Simulation summary

| Crystal | Symmetry | Method | Result |
|---|---|---|---|
| AgAl₂Ga₆ | No. 187 | r2SCAN meta-GGA | average Bader charge of Ag -0.12 e; average Bader charge of Ga -0.11 e; average Bader charge of Al 0.39 e |
| Ag₂BaCeCl₈ | No. 2 | r2SCAN+rVV10 | average Bader charge of Ag 0.67 e; average Bader charge of Ba 1.62 e; average Bader charge of Ce 2.22 e; average Bader charge of Cl -0.65 e |
| Ag₃S₄Ti | No. 215 | r2SCAN+rVV10 | average Bader charge of Ag 0.44 e; average Bader charge of Ti 1.71 e; average Bader charge of S -0.76 e |
| VMnIr6 | P4/mmm | r2SCAN meta-GGA | average Bader charge of V 1.41 e; average Bader charge of Mn 1.03 e; average Bader charge of Ir -0.41 e |
| ordered K₀.₂Na₀.₈Cl | No. 166 | r2SCAN meta-GGA | average Bader charge of K 0.84 e; average Bader charge of Na 0.88 e; average Bader charge of Cl -0.88 e |
| Ra4Fe2S4I5 | I4/m | r2SCAN+rVV10 | average Bader charge of Ra 1.55 e; average Bader charge of Fe 1.00 e; average Bader charge of S -1.09 e; average Bader charge of I -0.77 e |
| AgCa₂Rh | No. 123 | r2SCAN meta-GGA | average Bader charge of Ca 1.29 e; average Bader charge of Rh -1.58 e; average Bader charge of Ag -0.99 e |
| Ba₈GeSn₂ | No. 12 | r2SCAN meta-GGA | average Bader charge of Ba 0.86 e; average Bader charge of Sn -2.27 e; average Bader charge of Ge -2.35 e |
| Nb₂O₅ | No. 2 | r2SCAN meta-GGA | average Bader charge of Nb 2.89 e; average Bader charge of O -1.16 e |
| BaCaN₄Ti₂ | No. 99 | r2SCAN meta-GGA | average Bader charge of Ba 1.37 e; average Bader charge of Ca 1.53 e; average Bader charge of Ti 1.97 e; average Bader charge of N -1.71 e |
| Ga₂RuSc₄Zn | No. 166 | r2SCAN meta-GGA | average Bader charge of Sc 1.46 e; average Bader charge of Ru -1.95 e; average Bader charge of Zn -1.16 e; average Bader charge of Ga -1.36 e |
| CoFeMn₆ | No. 123 | r2SCAN meta-GGA | average Bader charge of Mn 0.16 e; average Bader charge of Fe -0.42 e; average Bader charge of Co -0.54 e |
| Ba₅PdSe₄ | No. 139 | r2SCAN+rVV10 | average Bader charge of Ba 1.40 e; average Bader charge of Pd -1.26 e; average Bader charge of Se -1.43 e |
| VMnRuSi | F-43m | r2SCAN meta-GGA | average Bader charge of V 1.11 e; average Bader charge of Mn -0.06 e; average Bader charge of Ru -1.13 e; average Bader charge of Si 0.08 e |
| C14H16F2O2 | P-1 | r2SCAN+rVV10 | average Bader charge of C 0.16 e; average Bader charge of H 0.09 e; average Bader charge of O -1.15 e; average Bader charge of F -0.68 e |
| PRuV | No. 189 | r2SCAN meta-GGA | average Bader charge of V 1.22 e; average Bader charge of Ru -0.35 e; average Bader charge of P -0.87 e |